Computed values

We ran Boltzmann equation in r2SCAN+U on Ni2GeO4 (Fd-3m) and found that its relative contribution of phonon coherences to the lattice thermal conductivity at 600 K (BTE, r2SCAN+U) is 4.50 % and its average phonon linewidth-to-frequency ratio at 600 K from the Boltzmann transport equation with r2SCAN+U is 2.20 %.
When MgTi2O5 (C2/c, no. 15) is calculated with Boltzmann equation in r2SCAN+U, the relative contribution of phonon coherences to the lattice thermal conductivity at 600 K (BTE, r2SCAN+U) is 26.20 %, the κ_lat anisotropy ratio (max/min) at 600 K from BTE calculations using r2SCAN with a Hubbard U correction is 1.20, the lattice thermal conductivity along the least conductive direction at 600 K (BTE, r2SCAN+U) is 3.91 W/(m·K), the average phonon linewidth-to-frequency ratio at 600 K from the Boltzmann transport equation with r2SCAN+U is 5.21 % and the mean phonon thermal conductivity κ_ph at 600 K calculated using r2SCAN with a Hubbard U correction is 4.21 W/(m·K).
We ran Boltzmann equation in r2SCAN+U on Ca(VO)2(PO4)2 (Fdd2, no. 43) and found that its relative contribution of phonon coherences to the lattice thermal conductivity at 600 K (BTE, r2SCAN+U) is 39.05 % and its average phonon linewidth-to-frequency ratio at 600 K from the Boltzmann transport equation with r2SCAN+U is 4.80 %.